We ran RS-DDH on Cu<sub>3</sub>TaSe<sub>3</sub>Te (R3m) and found that its theoretical bandgap energy is 2.28 eV.